Relaxed structures from a DFT study of interstitial H in amorphous Ga-Sn-Zn oxide (Ga:Sn:Zn = 1:2:4)

They can include metastable forms and reference structures, such as a clean host or a free molecule. Learned potentials proposed many of the starting structures, and made any amorphous part.

A periodic cell (Ga10HO95Sn20Zn40, charge -1), relaxed in HSE06:
166
Lattice="12.7073 0 0 0 12.7073 0 0 0 12.7073" pbc="T T T"
O 9.435 3.497 0.04
O 3.033 3.977 0.11
O 7.473 1.461 0.244
O 2.939 12.221 0.272
O 10.682 6.057 0.373
O 9.519 11.53 0.413
Sn 1.201 3.276 0.573
O 5.967 4.055 0.621
Sn 8.802 6.519 0.645
Ga 3.184 8.617 0.585
O 9.91 8.876 0.603
Zn 4.457 2.763 0.69
Sn 8.193 9.967 0.8
O 7.301 7.926 0.869
Zn 0.499 8.008 0.857
O 6.54 11.003 1.101
Zn 10.667 2.327 1.225
Sn 7.811 3.178 1.277
O 0.904 5.127 1.38
O 1.714 9.607 1.354
Ga 11.117 11.679 1.382
O 4.915 1.001 1.602
O 3.643 7.132 1.583
O 12.47 2.508 1.8
O 8.202 5.053 1.857
Zn 11.818 5.649 1.932
O 2.375 2.165 1.967
Sn 3.082 0.228 2.167
O 12.125 7.585 2.315
O 10.944 0.41 2.468
O 11.81 10.372 2.484
Zn 5.294 10.629 2.481
O 1.059 12.399 2.546
O 9.36 2.679 2.619
Zn 5.499 4.536 2.573
O 9.185 7.183 2.693
Sn 10.514 8.74 2.662
O 8.781 9.935 2.766
O 6.569 2.905 2.868
Zn 7.327 7.719 2.862
Ga 1.032 10.549 2.857
O 3.459 11.117 2.946
Ga 12.653 1.168 3.1
Zn 1.818 5.501 3.088
Zn 4.556 7.216 3.202
O 7.925 0.309 3.29
O 3.676 4.499 3.282
Sn 5.965 1.075 3.389
O 5.925 8.952 3.406
Zn 9.309 5.255 3.524
O 6.205 6.138 3.464
O 11.23 5.28 3.786
O 3.781 1.175 3.921
Sn 9.573 1.159 3.912
Sn 2.691 2.894 3.904
Zn 7.888 11.19 3.988
O 5.811 11.859 4.007
O 1.044 3.918 4.128
H 1.17 1.42 4.296
O 1.365 6.811 4.353
O 1.252 9.917 4.537
O 11.449 1.65 4.606
Zn 12.186 7.007 4.63
O 10.935 8.549 4.612
Zn 11.95 3.718 4.728
Zn 2.342 8.298 4.877
Zn 4.109 11.655 4.928
O 4.201 7.669 5.046
O 8.377 4.882 5.169
Ga 6.756 5.654 5.185
O 5.928 1.826 5.274
O 9.775 11.829 5.311
Sn 5.944 9.002 5.399
O 7.629 10.127 5.631
Zn 10.91 10.13 5.573
O 8.889 1.847 5.652
O 2.49 12.213 5.755
O 2.835 2.858 6.004
O 6.892 7.362 5.994
Zn 1.747 1.21 6.066
O 5.402 4.855 6.089
O 4.663 10.186 6.227
Zn 11.305 0.337 6.316
Zn 4.729 3.048 6.302
Zn 4.099 6.232 6.366
Sn 1.454 10.7 6.442
Zn 9.186 3.721 6.465
O 11.121 3.959 6.571
O 12.227 11.175 6.649
Sn 7.194 1.601 6.742
O 12.36 6.957 6.84
O 2.188 8.878 6.802
O 0.16 1.273 7.148
Sn 8.634 11.191 7.05
O 7.101 12.483 7.372
O 10.152 9.816 7.546
Zn 2.076 3.872 7.617
Ga 11.521 5.475 7.576
O 2.683 5.691 7.574
Zn 1.417 7.22 7.562
Zn 3.94 9.109 7.811
O 5.698 2.39 7.874
Zn 6.683 6.992 7.891
O 10.079 12.487 7.929
Zn 12.024 2.727 8.046
O 8.281 2.762 7.987
O 4.785 7.318 8.048
O 10.058 6.456 8.088
Zn 11.1 8.108 8.092
O 1.723 11.342 8.267
O 0.141 4.485 8.49
O 7.45 5.301 8.573
O 7.675 10.464 8.669
Ga 6.5 3.755 8.842
Sn 11.486 11.067 8.756
Zn 1.324 0.67 8.864
O 2.129 2.509 8.93
Zn 9.324 1.308 9.003
O 12.429 9.255 9.033
Zn 6.055 11.503 8.998
O 4.471 10.381 9.145
O 4.772 4.499 9.306
O 2.451 7.8 9.28
O 7.581 7.8 9.347
O 10.832 2.397 9.488
Sn 3.775 6.237 9.458
Ga 2.872 11.041 9.669
O 12.436 12.507 9.716
Sn 8.826 6.216 9.752
Sn 8.6 9.379 10.012
O 2.805 0.085 10.084
Zn 3.468 3.234 10.123
Ga 0.637 4.945 10.235
O 0.015 6.663 10.177
O 10.166 10.641 10.297
O 8.217 0.743 10.439
O 10.322 5.08 10.383
O 2.442 5.061 10.462
O 9.858 7.867 10.484
Sn 1.005 8.413 10.515
O 6.779 3.277 10.618
O 5.726 12.316 10.787
O 1.945 10.125 10.981
Sn 6.471 1.402 11.21
Sn 10.662 3.336 11.209
O 4.82 6.473 11.302
Zn 11.26 6.878 11.449
Zn 12.425 0.522 11.495
O 4.42 1.989 11.493
O 12.594 3.926 11.619
Zn 6.143 4.944 11.579
O 7.838 6.053 11.614
O 7.433 9.704 11.591
Ga 2.959 0.821 11.684
O 12.32 8.632 11.95
Zn 11.002 10.009 11.926
O 1.321 1.632 12.044
Zn 5.981 7.946 12.04
Zn 9.11 0.433 12.116
O 10.843 1.449 12.125
Zn 5.615 10.932 12.082
O 2.018 7.552 12.25
O 4.64 9.32 12.515
Zn 3.099 5.875 12.595
Zn 1.419 11.018 12.621
O 12.257 11.563 12.63

A periodic cell (Ga10HO95Sn20Zn40, charge -1), relaxed in r2SCAN:
166
Lattice="12.7073 0 0 0 12.7073 0 0 0 12.7073" pbc="T T T"
O 9.473 3.508 0.043
O 3.024 4.045 0.04
O 9.623 8.676 0.23
O 7.504 1.494 0.256
O 2.947 12.271 0.256
O 10.732 6.068 0.385
O 9.479 11.439 0.358
Sn 1.187 3.29 0.51
Zn 4.468 2.875 0.637
O 5.997 4.127 0.615
Ga 3.074 8.589 0.62
Sn 8.858 6.682 0.657
Sn 8.102 9.904 0.744
O 7.155 7.902 0.931
O 6.502 11.05 1.054
Zn 10.633 2.24 1.195
Zn 0.001 8.612 1.188
Sn 7.862 3.234 1.29
O 1.691 9.696 1.361
Ga 11.07 11.617 1.35
O 0.917 5.021 1.525
O 4.952 1.089 1.556
O 12.457 2.434 1.681
O 2.454 2.291 1.876
O 8.276 5.121 1.853
Zn 11.853 5.663 1.899
O 3.408 7.255 1.864
Sn 3.116 0.365 2.105
O 11.639 10.084 2.14
O 10.918 0.335 2.453
Zn 5.582 4.654 2.536
Zn 5.307 10.669 2.466
O 9.378 2.636 2.615
O 12.049 7.535 2.572
Zn 2.165 5.929 2.668
O 8.618 9.832 2.744
O 1.121 12.498 2.675
O 9.213 7.237 2.764
O 6.584 2.994 2.899
Zn 7.371 7.864 2.918
O 3.44 11.196 2.902
Ga 1.621 10.689 2.965
Ga 12.591 1.187 3.07
O 7.866 0.291 3.157
O 3.696 4.624 3.205
Sn 10.469 8.786 3.221
Zn 4.641 7.395 3.25
Sn 5.987 1.135 3.361
Zn 9.397 5.289 3.512
O 6.221 6.239 3.451
O 5.87 9.039 3.451
O 11.338 5.012 3.74
Sn 2.771 3.017 3.814
O 3.752 1.246 3.883
Sn 9.48 1.106 3.955
Zn 7.864 11.207 3.955
O 5.732 11.912 3.992
O 0.904 2.413 4.25
O 1.491 6.459 4.404
H 10.518 10.262 4.419
O 1.275 9.822 4.506
O 11.368 1.488 4.636
Zn 12.307 6.688 4.563
Zn 11.823 3.45 4.721
O 10.917 7.918 4.997
Zn 2.217 8.108 4.962
O 4.171 7.754 5.104
Zn 4.138 11.887 5.062
O 8.457 5.044 5.175
Ga 6.805 5.741 5.16
O 5.815 1.751 5.297
O 9.507 12.172 5.354
O 8.692 2.129 5.49
Sn 5.871 9.103 5.465
O 7.597 10.183 5.612
O 2.336 12.323 5.565
Zn 1.644 1.384 5.942
O 2.832 3.054 5.904
Zn 11.062 9.589 5.897
O 5.44 4.893 6.024
O 6.89 7.454 5.973
Zn 11.29 0.197 6.286
Zn 4.724 3.11 6.3
Zn 4.125 6.252 6.326
O 4.594 10.338 6.284
Sn 1.487 10.723 6.394
Zn 9.15 3.832 6.492
O 11.137 3.895 6.551
Sn 7.185 1.628 6.719
O 12.221 11.051 6.672
O 2.179 8.88 6.806
O 12.444 6.952 7.03
Sn 8.626 11.22 7.04
O 0.14 1.203 7.122
O 7.102 12.53 7.445
Ga 11.551 5.435 7.53
Zn 2.076 3.937 7.62
O 2.732 5.733 7.567
O 10.115 9.771 7.63
Zn 1.447 7.268 7.699
Zn 6.735 7.021 7.849
Zn 3.914 9.148 7.848
O 5.69 2.43 7.856
Zn 12.008 2.661 8.017
O 8.304 2.759 8.002
O 10.035 6.341 8.005
O 4.832 7.377 7.997
O 10.102 12.463 7.956
O 1.891 11.392 8.183
Zn 11.137 7.977 8.409
O 0.16 4.42 8.477
O 7.465 5.297 8.504
O 7.632 10.423 8.628
Zn 1.378 0.651 8.771
O 2.222 2.474 8.8
Ga 6.539 3.755 8.839
Sn 11.476 11.045 8.8
Zn 9.314 1.293 9
Zn 6.082 11.524 9.043
O 12.483 9.277 9.123
O 4.522 10.348 9.228
O 4.808 4.511 9.267
O 2.513 7.857 9.309
Sn 3.84 6.266 9.386
O 7.583 7.747 9.367
O 10.846 2.358 9.479
Sn 8.865 6.17 9.708
Ga 2.914 11.054 9.681
O 12.521 12.474 9.693
O 2.845 0.111 10.046
Zn 3.525 3.211 10.009
Sn 8.572 9.356 9.994
Ga 0.615 4.964 10.201
O 0.029 6.699 10.192
O 10.014 7.88 10.225
O 10.103 10.677 10.317
O 8.201 0.712 10.428
O 2.446 5.063 10.356
O 10.397 5.081 10.368
O 6.824 3.311 10.626
Sn 1.058 8.427 10.609
O 5.691 12.334 10.817
O 1.975 10.175 11.015
Sn 6.481 1.421 11.231
Sn 10.668 3.319 11.198
O 4.863 6.483 11.262
Zn 12.424 0.523 11.448
O 4.429 2.049 11.463
Zn 11.274 6.905 11.484
O 7.276 9.651 11.518
Ga 2.978 0.862 11.638
O 12.612 3.95 11.608
Zn 6.248 5.006 11.579
O 7.934 6.09 11.602
Zn 10.907 9.965 11.914
O 1.329 1.642 11.983
Zn 5.944 7.994 12.023
O 12.317 8.664 12.026
Zn 9.094 0.376 12.104
O 10.818 1.406 12.077
Zn 5.505 10.915 12.067
Zn 3.055 5.844 12.232
O 2.114 7.52 12.174
Zn 1.39 11.107 12.607
O 12.24 11.597 12.606
O 4.589 9.309 12.664

A periodic cell (Ga10HO95Sn20Zn40, charge -1), relaxed in HSE06:
166
Lattice="12.7073 0 0 0 12.7073 0 0 0 12.7073" pbc="T T T"
O 9.462 3.487 0.032
O 3.009 4.037 0.04
O 9.613 8.665 0.216
O 7.49 1.505 0.25
O 2.93 12.292 0.277
O 10.71 6.062 0.375
O 9.479 11.431 0.35
Sn 1.187 3.282 0.514
Zn 4.468 2.875 0.63
O 6.002 4.119 0.62
Ga 3.078 8.583 0.623
Sn 8.85 6.679 0.651
Sn 8.112 9.893 0.735
O 7.162 7.899 0.919
O 6.513 11.021 1.049
Zn 10.637 2.234 1.191
Zn 0.008 8.638 1.194
Sn 7.862 3.232 1.287
O 1.705 9.7 1.378
Ga 11.062 11.614 1.351
O 0.919 5.005 1.526
O 4.953 1.087 1.579
O 12.46 2.427 1.677
O 8.278 5.116 1.838
O 2.45 2.284 1.878
Zn 11.853 5.655 1.87
O 3.414 7.27 1.881
Sn 3.124 0.373 2.118
O 11.609 10.075 2.135
O 10.922 0.329 2.451
Zn 5.592 4.645 2.55
O 12.029 7.53 2.541
Zn 5.338 10.688 2.489
O 9.369 2.616 2.598
Zn 2.177 5.922 2.662
O 8.625 9.822 2.727
O 1.135 12.502 2.697
O 9.209 7.237 2.753
O 6.592 2.98 2.886
Zn 7.366 7.862 2.899
O 3.458 11.213 2.896
Ga 1.655 10.704 2.976
Ga 12.594 1.184 3.065
O 7.874 0.288 3.174
O 3.691 4.598 3.2
Sn 10.462 8.774 3.208
Zn 4.648 7.403 3.268
Sn 6 1.131 3.362
Zn 9.39 5.298 3.51
O 6.223 6.24 3.457
O 5.884 9.043 3.466
O 11.332 5.003 3.718
Sn 2.766 3.005 3.81
O 3.75 1.256 3.886
Sn 9.484 1.111 3.95
Zn 7.932 11.2 3.972
O 5.737 11.928 4.003
O 0.906 2.414 4.245
O 1.496 6.484 4.389
H 10.47 10.249 4.404
Zn 12.308 6.683 4.489
O 1.299 9.846 4.514
O 11.366 1.487 4.62
Zn 11.829 3.452 4.718
O 10.947 7.925 4.97
Zn 2.228 8.125 4.967
O 4.182 7.769 5.117
Zn 4.16 11.889 5.092
O 8.45 5.047 5.173
Ga 6.808 5.756 5.166
O 5.836 1.758 5.283
O 9.503 12.171 5.351
O 8.697 2.122 5.483
Sn 5.894 9.105 5.465
O 7.61 10.184 5.626
O 2.357 12.319 5.596
Zn 1.651 1.387 5.943
O 2.835 3.06 5.889
Zn 11.058 9.586 5.888
O 5.442 4.906 6.016
O 6.88 7.459 5.991
Zn 11.295 0.192 6.283
Zn 4.735 3.116 6.275
Zn 4.133 6.262 6.339
O 4.633 10.328 6.294
Sn 1.487 10.731 6.404
Zn 9.16 3.829 6.479
O 11.148 3.909 6.547
Sn 7.192 1.63 6.708
O 12.229 11.045 6.672
O 2.181 8.898 6.814
Sn 8.635 11.226 7.045
O 0.136 1.214 7.115
O 12.423 6.974 7.09
O 7.125 12.541 7.434
Ga 11.547 5.44 7.542
Zn 2.077 3.943 7.617
O 2.723 5.744 7.566
O 10.121 9.784 7.621
Zn 1.444 7.285 7.709
O 5.699 2.432 7.83
Zn 3.925 9.151 7.847
Zn 6.721 7.015 7.87
Zn 12.004 2.667 8.025
O 8.298 2.759 7.981
O 10.02 6.319 8.019
O 4.822 7.372 8.021
O 10.104 12.457 7.952
O 1.889 11.392 8.187
Zn 11.134 7.974 8.425
O 0.152 4.426 8.487
O 7.445 5.299 8.549
O 7.649 10.438 8.634
Zn 1.371 0.642 8.774
O 2.22 2.466 8.784
Ga 6.52 3.753 8.831
Sn 11.472 11.038 8.795
Zn 9.308 1.299 8.999
Zn 6.082 11.522 9.043
O 12.48 9.288 9.146
O 4.78 4.505 9.233
O 4.508 10.363 9.225
O 2.503 7.842 9.33
Sn 3.822 6.254 9.382
O 7.601 7.756 9.362
O 10.831 2.376 9.484
Sn 8.863 6.173 9.713
Ga 2.901 11.053 9.688
O 12.499 12.469 9.684
Zn 3.521 3.197 9.998
Sn 8.574 9.358 9.992
O 2.821 0.101 10.069
Ga 0.605 4.965 10.209
O 0.032 6.699 10.221
O 10.007 7.882 10.218
O 10.104 10.661 10.305
O 8.192 0.729 10.432
O 2.436 5.058 10.351
O 10.374 5.077 10.382
O 6.78 3.295 10.613
Sn 1.056 8.424 10.622
O 5.701 12.338 10.82
O 1.97 10.166 11.019
Sn 6.476 1.418 11.233
Sn 10.666 3.325 11.202
O 4.854 6.463 11.246
Zn 12.411 0.516 11.447
O 4.422 2.033 11.467
Zn 11.263 6.923 11.49
O 7.292 9.649 11.513
O 12.604 3.945 11.611
Zn 6.256 4.999 11.583
O 7.932 6.096 11.601
Ga 2.964 0.864 11.65
Zn 10.908 9.968 11.91
O 1.319 1.651 11.982
Zn 5.935 7.986 12.016
O 12.321 8.669 12.031
Zn 9.087 0.382 12.103
O 10.811 1.412 12.07
Zn 5.525 10.903 12.063
Zn 3.05 5.836 12.212
O 2.11 7.521 12.185
O 4.581 9.297 12.639
Zn 1.396 11.1 12.616
O 12.242 11.596 12.617

A periodic cell (Ga10HO95Sn20Zn40, charge -1), relaxed in r2SCAN:
166
Lattice="12.7073 0 0 0 12.7073 0 0 0 12.7073" pbc="T T T"
O 9.474 3.501 0.052
O 7.497 1.362 0.235
O 2.924 12.255 0.163
O 4.653 9.416 0.331
O 6.03 3.949 0.405
O 10.788 6.012 0.377
Sn 1.203 3.261 0.491
O 9.459 11.524 0.477
Sn 8.873 6.446 0.621
Zn 4.472 2.736 0.699
O 9.988 8.892 0.655
Sn 8.208 9.929 0.835
O 7.376 7.88 0.913
Zn 0.489 8.016 0.862
Ga 3.038 8.857 0.956
Zn 10.626 2.297 1.234
Sn 7.812 3.107 1.221
O 6.613 11.06 1.171
O 1.45 9.859 1.267
Ga 11.069 11.68 1.382
O 1.03 5.07 1.452
O 4.873 0.972 1.64
O 12.431 2.595 1.755
O 8.147 5 1.829
O 4.043 5.79 1.797
O 2.443 2.258 1.876
Zn 11.924 5.574 1.943
Sn 2.996 0.277 2.073
Zn 5.725 4.837 2.175
O 10.92 0.469 2.413
O 12.223 7.538 2.381
Zn 5.209 10.541 2.387
O 2.971 8.092 2.627
O 11.709 10.438 2.593
O 9.312 2.642 2.669
Zn 2.216 6.067 2.671
O 9.307 7.053 2.683
Sn 10.564 8.675 2.7
O 1.017 12.554 2.689
O 6.449 2.95 2.775
O 8.707 9.757 2.845
Zn 7.495 7.8 2.946
Ga 0.934 10.655 2.858
O 3.369 11.166 2.869
Ga 12.596 1.296 3.106
Zn 4.664 7.258 3.119
O 7.883 0.21 3.221
Sn 5.998 1.067 3.346
O 6.334 6.203 3.445
O 5.951 8.97 3.409
Zn 9.368 5.082 3.472
Sn 2.674 3.335 3.808
O 11.335 5.074 3.776
Sn 9.515 1.032 3.928
O 3.607 1.329 3.911
Zn 7.712 11.089 3.945
O 5.703 11.856 3.952
O 0.873 2.441 4.33
O 1.467 6.468 4.414
O 1.201 9.885 4.467
Zn 12.309 6.919 4.628
Zn 2.353 8.2 4.633
O 11.345 1.465 4.712
O 11.002 8.462 4.651
H 3.454 0.891 4.765
Zn 11.865 3.517 4.778
Zn 4.02 11.423 4.828
O 8.419 4.809 5.133
Ga 6.807 5.621 5.135
O 4.267 7.59 5.085
O 5.796 1.745 5.258
O 9.715 11.765 5.284
Sn 5.886 8.9 5.423
Zn 10.906 10.107 5.521
O 8.741 1.796 5.605
O 7.537 10.102 5.638
O 2.41 12.311 5.602
Zn 1.582 1.354 5.943
O 5.412 4.846 6.018
O 7.005 7.322 5.958
O 2.764 2.905 6.195
Zn 4.668 3.09 6.245
O 4.597 10.17 6.193
Sn 1.459 10.669 6.324
Zn 11.286 0.269 6.364
Zn 4.122 6.221 6.41
Zn 9.126 3.64 6.469
O 11.07 3.88 6.574
O 2.175 8.809 6.642
O 12.224 11.158 6.62
Sn 7.088 1.546 6.744
O 12.408 6.902 6.774
Sn 8.585 11.136 7.036
O 0.188 1.24 7.27
O 7.04 12.432 7.42
Ga 11.532 5.441 7.539
Zn 1.478 7.181 7.505
O 10.14 9.755 7.499
O 2.794 5.709 7.718
O 5.635 2.466 7.846
Zn 2.165 3.852 7.768
Zn 6.789 6.936 7.827
Zn 3.861 9.101 7.774
O 10.057 12.431 7.923
O 8.261 2.657 7.989
O 4.904 7.376 8.019
Zn 11.165 8.071 7.968
Zn 11.991 2.733 8.074
O 10.101 6.458 8.074
O 1.794 11.249 8.162
O 0.158 4.468 8.387
O 7.549 5.229 8.49
Zn 1.182 0.401 8.744
O 7.689 10.393 8.695
Sn 11.414 10.947 8.752
Ga 6.578 3.708 8.854
Zn 9.294 1.242 9.022
O 12.429 9.174 9.008
O 4.489 10.344 9.13
Zn 6.087 11.426 9.052
O 2.565 7.972 9.212
O 7.617 7.717 9.332
O 10.841 2.291 9.509
O 1.997 3.154 9.543
Sn 3.923 6.413 9.52
O 4.992 4.641 9.633
Ga 2.906 11.046 9.624
O 12.405 12.337 9.742
Sn 8.878 6.157 9.751
O 2.732 0.157 9.905
Ga 0.924 4.749 10.138
O 0.178 6.544 10.126
Sn 8.582 9.285 10.069
O 10.412 5.022 10.32
O 10.143 10.555 10.342
O 8.197 0.544 10.409
Sn 1.078 8.348 10.497
O 6.944 3.148 10.571
Zn 3.577 3.552 10.584
O 9.849 7.777 10.635
O 2.57 5.511 10.678
O 5.66 12.226 10.823
O 1.938 10.15 10.924
Sn 6.48 1.319 11.189
Sn 10.72 3.302 11.214
Zn 6.177 4.966 11.433
O 4.937 6.689 11.377
Zn 11.387 6.684 11.359
Zn 12.364 0.482 11.454
Ga 2.914 0.869 11.543
O 4.477 1.908 11.504
O 12.65 3.946 11.611
O 7.922 5.915 11.599
O 7.364 9.639 11.635
O 12.366 8.516 11.906
Zn 11.045 9.89 11.926
O 1.247 1.534 12.04
Zn 9.108 0.357 12.091
O 10.814 1.405 12.123
Zn 5.961 8.075 12.209
Zn 5.569 10.986 12.232
O 2.164 7.639 12.522
Zn 1.351 11.116 12.478
O 3.052 3.853 12.558
Zn 3.264 5.901 12.613
O 12.166 11.531 12.607

A periodic cell (Ga10HO95Sn20Zn40, charge -1), relaxed in HSE06:
166
Lattice="12.7073 0 0 0 12.7073 0 0 0 12.7073" pbc="T T T"
O 9.468 3.492 0.039
O 7.485 1.378 0.227
O 2.913 12.27 0.179
O 4.655 9.407 0.308
O 6.039 3.949 0.408
O 10.771 6.025 0.378
Sn 1.204 3.252 0.49
O 9.455 11.535 0.476
Sn 8.864 6.426 0.616
Zn 4.478 2.732 0.695
O 10.007 8.929 0.658
Sn 8.225 9.93 0.83
O 7.404 7.88 0.896
Zn 0.503 8.043 0.856
Ga 3.056 8.854 0.967
Zn 10.635 2.296 1.222
Sn 7.814 3.11 1.213
O 6.629 11.04 1.165
O 1.472 9.865 1.286
Ga 11.061 11.678 1.379
O 1.031 5.048 1.46
O 4.873 0.98 1.675
O 12.44 2.578 1.748
O 8.155 4.994 1.824
O 4.047 5.774 1.82
O 2.438 2.239 1.864
Zn 11.931 5.585 1.935
Sn 3.005 0.27 2.083
Zn 5.739 4.835 2.183
O 10.924 0.462 2.416
O 12.22 7.547 2.359
Zn 5.247 10.56 2.415
O 9.312 2.631 2.64
O 2.994 8.092 2.63
O 11.705 10.436 2.584
Zn 2.217 6.059 2.679
O 9.313 7.058 2.662
Sn 10.568 8.673 2.682
O 1.026 12.546 2.698
O 6.469 2.931 2.762
O 8.719 9.751 2.833
Zn 7.501 7.809 2.928
Ga 0.912 10.657 2.861
O 3.413 11.184 2.881
Ga 12.598 1.284 3.098
Zn 4.671 7.247 3.136
O 7.906 0.208 3.221
Sn 6.029 1.055 3.342
O 6.354 6.209 3.446
O 5.965 8.968 3.42
Zn 9.368 5.127 3.484
Sn 2.661 3.288 3.791
O 11.335 5.077 3.769
Sn 9.517 1.06 3.908
O 3.545 1.289 3.922
Zn 7.775 11.087 3.978
O 5.744 11.863 3.97
O 0.859 2.427 4.33
O 1.464 6.49 4.411
O 1.216 9.91 4.468
Zn 12.304 6.92 4.623
Zn 2.366 8.213 4.625
O 11.003 8.469 4.626
H 3.271 0.784 4.711
O 11.332 1.453 4.705
Zn 11.868 3.52 4.774
Zn 4.059 11.439 4.85
O 8.419 4.825 5.136
Ga 6.806 5.629 5.139
O 4.279 7.596 5.097
O 5.808 1.743 5.234
O 9.688 11.742 5.298
Sn 5.897 8.896 5.42
Zn 10.889 10.097 5.526
O 8.727 1.801 5.578
O 2.423 12.319 5.627
O 7.542 10.088 5.661
Zn 1.579 1.375 5.974
O 5.407 4.842 5.995
O 6.988 7.32 5.975
O 2.755 2.917 6.207
Zn 4.664 3.078 6.211
O 4.621 10.156 6.193
Sn 1.459 10.68 6.321
Zn 11.279 0.255 6.359
Zn 4.136 6.22 6.422
Zn 9.133 3.635 6.452
O 11.076 3.886 6.571
O 2.176 8.832 6.642
O 12.227 11.148 6.618
Sn 7.086 1.545 6.724
O 12.401 6.902 6.78
Sn 8.584 11.133 7.046
O 0.174 1.239 7.28
O 7.059 12.442 7.41
Ga 11.534 5.44 7.539
Zn 1.479 7.197 7.495
O 10.141 9.756 7.5
O 2.791 5.727 7.723
O 5.642 2.471 7.813
Zn 2.167 3.875 7.775
Zn 6.779 6.933 7.847
Zn 3.869 9.101 7.772
O 10.054 12.419 7.922
O 8.251 2.652 7.961
O 4.896 7.37 8.046
Zn 11.157 8.066 7.972
Zn 11.988 2.74 8.086
O 10.104 6.445 8.09
O 1.795 11.247 8.155
O 0.147 4.474 8.399
O 7.539 5.231 8.525
O 7.702 10.407 8.709
Sn 11.405 10.94 8.745
Zn 1.163 0.374 8.751
Ga 6.56 3.706 8.842
Zn 9.283 1.248 9.016
O 12.423 9.179 9.008
O 4.479 10.359 9.123
Zn 6.085 11.428 9.052
O 2.558 7.969 9.224
O 7.642 7.727 9.323
O 10.818 2.315 9.513
O 1.988 3.173 9.548
Sn 3.909 6.41 9.529
O 4.973 4.64 9.622
Ga 2.895 11.043 9.623
O 12.381 12.323 9.741
Sn 8.879 6.163 9.756
O 2.713 0.145 9.922
Ga 0.921 4.754 10.147
O 0.182 6.549 10.14
Sn 8.584 9.288 10.072
O 10.394 5.028 10.343
O 10.146 10.54 10.327
O 8.189 0.565 10.413
Sn 1.067 8.353 10.483
O 6.906 3.134 10.553
Zn 3.568 3.554 10.588
O 9.841 7.781 10.631
O 2.566 5.517 10.685
O 5.674 12.232 10.828
O 1.928 10.144 10.916
Sn 6.475 1.319 11.191
Sn 10.721 3.311 11.215
Zn 6.179 4.961 11.424
O 4.94 6.679 11.368
Zn 11.377 6.696 11.358
Zn 12.356 0.479 11.458
O 4.472 1.894 11.512
Ga 2.906 0.868 11.552
O 12.644 3.941 11.616
O 7.923 5.919 11.596
O 7.385 9.64 11.636
O 12.378 8.525 11.897
Zn 11.059 9.901 11.917
O 1.242 1.542 12.031
Zn 9.1 0.372 12.092
O 10.81 1.417 12.113
Zn 5.96 8.07 12.21
Zn 5.589 10.974 12.229
O 2.177 7.642 12.543
Zn 1.362 11.102 12.486
O 3.044 3.846 12.561
Zn 3.261 5.898 12.624
O 12.172 11.534 12.616
